Compound	Symmetry	Case	Theory	Remark	Result
InGaZnO₄ (amorphous, low density, 5.53 g/cm³)	-	O atom (bonded to 1 In and 2 Ga; 3.09 Å from the defect) (the higher in coupling of 2 such) at an O vacancy with one H 2.7 Å away (charge -1; as H on metal; the missing O was bonded to 1 Ga and 2 Zn; the metals nearest to the vacant site are Ga at 1.4 Å, Zn at 1.8 Å, Ga at 2.9 Å, Zn at 3.4 Å and Ga at 3.7 Å)	HSE06 on r2SCAN geometries	such values missed their lab check; a learned potential made the glass; metals trap two of the electrons, and in HSE06 such forms are almost never as stable as charge +1	¹⁷O QCC (C_Q) 5.90 MHz
amorphous In-Ga oxide (In:Ga = 1:2)	-	O atom (bonded to 1 In and 2 Ga; 2.75 Å from the defect) at an O vacancy holding two H (charge +2; as one H on metal and a hydroxyl; the missing O was bonded to 3 Ga; nearest metals Ga at 1.8 Å, Ga at 2.3 Å, Ga at 2.7 Å, Ga at 3.0 Å and Ga at 3.0 Å)	HSE06 on r2SCAN geometries	such values missed their lab check; a learned potential made the glass	¹⁷O QCC (C_Q) 5.53 MHz
sinoite (disilicon dinitride oxide)	-	Bi substituting for Si, charge 0, spin 1/2, about C1 symmetry, nucleus: O with 1 Si at 1.63 Å and 1 Bi at 2.10 Å, with the most spin	r2SCAN on HSE06 geometries	the sign means little, as η is near 1	¹⁷O CQ 4.12 MHz
reaction MoO2(acac)2* → MoO2(CH3C(O)CHC(CH2)O)(acac)* + H* on Mo(321) precovered with 16.2 B per nm²	-	1.67 nm² cell, acac: acetylacetonate	rev-vdW-DF2	this method missed its lab check on clean surfaces' barriers; the clean surface was searched harder than the layer; it binds differently on the clean surface	transition-state destabilisation relative to the clean surface, both energies referenced to the gas (positive = less stable) 3.22 eV
bilayer of GaSe-type Ga2SSe (Se-Ga-Ga-S from the bottom) on SnS2 sliding from AbC AbbA to AbC BccB stacking	-	anion positions in capital letters, lowest plane first, strained to remove the lattice mismatch	rev-vdW-DF2	not checked against measurements	lattice constant a 3.685 angstrom; change in the electrostatic potential step (top vacuum minus bottom vacuum) 4.0 mV; magnitude of ΔP_2D/2 on switching (out-of-plane dipole per unit area) 0.018 pC/m
bare Ru(0001) slab	-	C atom (bonded to H, 2 C and Mo, and to Ru of the surface; C-C 1.43 Å, C-Mo 2.38 Å, C-surface Ru 2.49 Å) of intact adsorbed Mo(C6H6)2, coverage 0.99 × 10¹⁴ cm⁻²	r2SCAN ΔSCF on r2SCAN+rVV10 geometries	not checked against measurements; partly dissociated, with a bond stretched by over 18%; at best metastable, as a reacted form is lower	core-level C 1s binding-energy shift (relative to C bonded to H, 2 C and Mo in gaseous Mo(C6H6)2, after adding the adsorbate-free surface's work function) -0.28 eV; initial-state part of the C 1s shift (relative to C bonded to H, 2 C and Mo in gaseous Mo(C6H6)2, after adding the adsorbate-free surface's work function) 2.23 eV; final-state (screening) part of the C 1s shift (relative to C bonded to H, 2 C and Mo in gaseous Mo(C6H6)2, after adding the adsorbate-free surface's work function) -2.51 eV
1T-hafnium disulphide	-	Ni interstitial, Δμi = 0 for all elements, relative to the elemental phases	rev-vdW-DF2 with HSE06 band edges	a lower state may be missing; not checked against measurements	midgap formation energy -0.24 eV; equilibrium charge state for a mid-gap Fermi level 0.00 e
InAs (F-43m) with Sc replacing 3.12% of the In atoms (5.6×10²⁰ cm⁻³)	-	neutral dopants in a periodic supercell, lattice constants fixed at the undoped r2SCAN+rVV10 values, without SOC	LAK on r2SCAN geometries	not checked against measurements	doping-induced valence band edge shift (aligned at the host cores) -0.070 eV; unfolded weight at the valence band edge Ev 95 %; Sc contribution to the valence band maximum 2.9 %; CBM energy of the doped crystal relative to the pristine CBM, after alignment at the host cores 0.086 eV; Bloch character retained by the conduction band edge 96 %; atom-projected weight of Sc at the conduction band edge EC 0.4 %
initially bare NbN(100), after replacing 10.3 N per nm² by O	-	0.78 nm² cell	r2SCAN+rVV10	a rebuilt layer, which a real surface needn't reach	number of cleaved back bonds in the supercell 1
wurtzite gallium(III) nitride	P6₃mc	Mn substituting for Ga complexed with the F interstitial, charge +2, spin 1/2, about Cs symmetry, nucleus: Ga with 4 N at 1.92 to 2.01 Å, 3.04 Å from the atom with the most spin, mean of 2 alike	HSE06 hybrid DFT	may be spin-contaminated; the isotropic part lacks core polarization	isotropic hf interaction constant a of ⁶⁹Ga 33.2 MHz; ⁶⁹Ga anisotropic hyperfine parameter b (A∥ = a + 2b) 2.71 MHz
a single Bi adatom at a close-packed step of W(110)	-	-	RPBE	the same calculation in r2SCAN+rVV10 missed its lab check on metal adatoms	adatom binding energy at the foot of the step, relative to the free atom (negative if bound) -4.083 eV
monoclinic gallium(III) oxide	-	Au substituting for Ga, 6-fold O-coordinated Ga site, mean distance 2.00 Å, total magnetic moment 1 μB for q = +1 and 0 μB for q = 0	DD-r2SCAN	such values missed their lab check	vertical PL energy, conduction band electron captured by the defect at q = +1 1.66 eV; vertical optical ionization energy, electron to the conduction band, initial charge state 0 4.10 eV
Al₃Ni₂	P-3m1	neutral vacant Al site	PBEsol on r2SCAN geometries	not checked against measurements	defect formation energy with the Al chemical potential set to bulk Al 3.15 eV
4H-SiC	P63mc	interstitial Ru, net spin 1 μB at charge -1 and 0 μB at charge -2	HSE06 hybrid DFT	such values missed their lab check	E_rel (q = -1, from the q = -2 geometry) 0.51 eV; Huang–Rhys factor on the q = -1 potential energy surface, starting from the q = -2 structure 17; effective phonon energy ħΩ in charge state -1, along the -1/-2 configuration coordinate 26 meV; E_rel (q = -2, from the q = -1 geometry) 0.58 eV; Huang–Rhys factor on the q = -2 potential energy surface, starting from the q = -1 structure 15; effective phonon energy ħΩ in charge state -2, along the -1/-2 configuration coordinate 35 meV
bare Al(111)	-	Cl atom (bonded to 2 Al of the surface; one of 2 alike) of the adsorbed product of the step WCl4* → WCl3* + Cl* (earlier: WCl5 dissociates at its bond to Cl), coverage 0.91 per nm²	r2SCAN on r2SCAN+rVV10 geometries	the product may have lower forms	Cl Bader charge (ground state) -0.87 e; QTAIM charge of Cl in the presence of the core hole, including the hole's charge -0.16 e; Bader electrons gained by the adsorbate upon core-hole creation (overestimates the charge transfer) 0.41; max–min spread in initial-state Cl 2p3/2 chemical shifts among like atoms 0.21 eV
Sn-doped wurtzite ZnO with Sn on 2.08% of cation sites and charge-compensating vacancies on 2.08% of cation sites	-	zero external stress, single Zn₄₆SnO₄₈ SQS cell, concerted ferroelectric switching via layered hexagonal geometry	HSE06 on r2SCAN+rVV10 geometries	not checked against measurements	activation barrier for ferroelectric switching 97.3 meV per formula unit
monoclinic ZrO2	P21/c	Hf on Zr's site next to interstitial O, charge +1, spin 1/2, about C1 symmetry, nucleus: Hf with 8 O at 2.04 to 2.81 Å, part of the defect, 2.81 Å from the atom with the most spin	HSE06 hybrid DFT	this charge is never the stable one; the isotropic part lacks core polarization	smallest-magnitude principal value of the ¹⁷⁷Hf hyperfine tensor 2.67 MHz; intermediate-magnitude principal value of the ¹⁷⁷Hf hyperfine tensor 3.50 MHz; largest-magnitude principal value of the ¹⁷⁷Hf hyperfine tensor 9.05 MHz
cubic cadmium sulphide	F-43m	Gd substituting for Cd, best-case growth conditions for incorporation, μ_Gd = -3.53 eV and μ_Cd = 0 eV with the elemental standard states as zero	r2SCAN with HSE06 band edges + a hydrogenic model with r2SCAN's band mass	the guest's 4f shell is frozen; not checked against measurements	energy of formation for net charge 0 with the electron chemical potential at the VBM 1.19 eV
the reactant complex of the gas-phase protolysis Ir(EtCp)(CO)2 + HCOOH → Ir(HCOO)(CO)2 + EtCpH	-	singlet; EtCpH: 1-ethylcyclopentadiene	r2SCAN-D4//ωB97X-D3(BJ)	not checked against measurements	298 K enthalpy referenced to the isolated reactants -37.4 kJ mol⁻¹
antipolar Pbca Hf₀.₅Zr₀.₅O₂ (100) slab in vacuum (6 cation layers)	-	Miller indices referred to a 10.0 × 5.2 × 5.1 Å cell, alternating Hf and Zr planes, 1 NH₃ adsorbed per 27 Å² cell on each surface	HSE06 on r2SCAN+rVV10 geometries	not checked against measurements; sensitive to the arrangement of H; the k-mesh can miss a band edge	average ionization potential of the two surfaces 6.13 eV; mean of the top- and bottom-surface EAs 0.79 eV; calculated energy gap (counting any surface states) 5.3 eV
amorphous In-Ga-Zn oxide (In:Ga:Zn = 3:2:1)	-	O atom (bonded to 3 In and 1 Ga; 2.91 Å from the defect) at an O vacancy (charge +2; the missing O was bonded to 3 In and 1 Ga; nearest metals In at 2.3 Å, In at 2.4 Å, Ga at 2.4 Å, In at 2.5 Å and Ga at 3.7 Å)	r2SCAN meta-GGA	such values missed their lab check; a learned potential made the glass; the sign means little, as η is near 1	¹⁷O QCC (C_Q) 1.22 MHz; η (EFG) 0.92
Al₂O₃ (amorphous, 7.2 surface F per nm²)	-	C atom (bonded to H, 2 C and Mg; C-C 1.42 Å, C-Mg 2.36 Å; one of 5 alike) of intact adsorbed MgCp2, coverage 0.90 × 10¹⁴ cm⁻²	PBEsol ΔSCF on r2SCAN+rVV10 geometries	not checked against measurements; one small patch, and a learned potential made the glass; the surface is metastable, as it has a lower form; partly dissociated, with a bond stretched by over 18%; a bond of the surface opens	C 1s XPS chemical shift vs. C bonded to H, 2 C and Mg in gaseous Cp2Mg 0.16 eV
the fourth intermediate in the aqueous cleavage of the Si-N bond of Si(NHSiH3)2(NH2)-NHSiH3 (a cluster model of silicon nitride) by water (helped by NH3)	-	3 further explicit waters, etchant at 1 mol/L, associative path; at this point: adduct	ωB97M-V/SMD//B3LYP-D4	-	Wiberg bond index of the Si–N bond to the leaving group 0.39; IAO atomic charge at the Si centre 1.70 e; intrinsic atomic orbital (IAO) charge of the departing nitrogen -0.95 e; Wiberg bond index (WBI) for the new Si-O bond 0.89
ruthenium aluminide (RuAl)	Pm-3m	Ar on Ru's site near Ru on Al's site	RPBE	not checked against measurements; may not be converged with the cell's size; it's magnetic in only some functionals	formation energy relative to the Ar_Al substitution -0.50 eV
reaction Ni(Me-amd)2* → Ni(Me-amd)* + Me-amd* on Al-terminated NiAl(100)	-	Me-amd: N,N'-dimethylacetamidinate	rev-vdW-DF2	this method puts whole depositions too far uphill	energy change of the surface reaction, each species adsorbed on its own -0.94 eV
single-silanol-terminated (101) surface of α-cristobalite SiO₂ with a hydroxyl density of 4.9 nm⁻²	-	etch step (*NH)SiF(CH3)2 + HF(g) + NH3(g) → *NH2 + NH3(g) + SiF2(CH3)2(g) (HF breaking the last Si-N back bond, with NH3 as the proton's relay), cell area 1.63 nm²	r2SCAN+rVV10	this method missed its lab check on barriers; a higher saddle may lie on the way; a proton is already shared or passed in the adsorbed state	intrinsic activation barrier (referenced to the adsorbed reactants) 0.63 eV; overall energy barrier (largest increase from any state to a subsequent one, including desorption) 1.08 eV
diffusion of the interstitial H along the coincidence interface of Si-terminated CoSi2(111) with bcc Ta(110)	-	5:8 surface cells in registry, relative rotation 24.7°, tantalum strained by 0.5% and -1.5%	r2SCAN meta-GGA	this method missed its lab check; an idealized interface; the defect probably lies lower away from the interface	ΔE_seg (reference: same defect in bulk CoSi₂, negative = segregation favored) -1.05 eV
m-hafnia	-	C substituting for O complexed with Sc substituting for Hf, charge +3, on the O site with 3 Hf at 2.04 to 2.14 Å, atom: C with 2 O at 1.33 to 1.36 Å, 2 Hf at 2.34 to 2.62 Å and 1 Sc at 2.39 Å, part of the defect	PBEsol ΔSCF on r2SCAN geometries	such values missed their lab check; less sure, as charge may have moved towards the hole	C 1s core-level binding energy shift relative to interstitial C in charge state +4 -3.05 eV
AlH(CH₃)₂* ⟶ AlH(CH₃)* + CH₃* on Al/Sc-terminated Al₃Sc(111) with an Cl areal density of 8.6 atoms per nm²	-	supercell area of 1.16 nm²	r2SCAN+rVV10//rev-vdW-DF2	the same calculation in rev-vdW-DF2 missed its lab check on clean surfaces' barriers; an adsorbed state may be short-lived	reverse activation barrier from the separately adsorbed products 1.25 eV
an extra Be atom in amorphous Ta40W35Si25	-	relaxed from the largest voids, mean over sites	r2SCAN meta-GGA	a learned potential made the glass	magnetic moment of Be at rest 0 μ_B; dNN of Be at its relaxed site 2.16 angstrom
(OH + H)/Ge(100)-(2×1) with one pair on every dimer and all pairs oriented alike along the row	-	band of the rock of CH3 bonded to N (mixed with the antisymmetric N-C stretch of CH3 bonded to N; the 3rd highest in wavenumber of 3 such; 6 modes per cell) at the reacting site after the step O-H* + Hf(NMe2)4 → O-Hf(NMe2)3* + HNMe2, 1.3 nm² surface cell	rev-vdW-DF2	not checked against measurements; the product may have lower forms	surface-normal component of the infrared intensity per cell 12 km/mol
bare wurtzite ZnO(10-10) surface	-	C atom (in C6H14N; bonded to 3 H and C; one of 4 alike) of the adsorbed product of the step SiH3* → SiH2* + H* (earlier: SiH3(NiPr2) dissociates at its bond to NiPr2), coverage 0.75 × 10¹⁴ cm⁻²	HSE06 ΔSCF on r2SCAN+rVV10 geometries	its lab check passed, but had no case like this; the product may have lower forms	C 1s binding energy (referenced to the vacuum level of the adsorbate-free surface, calibrated to one measured line) 289.27 eV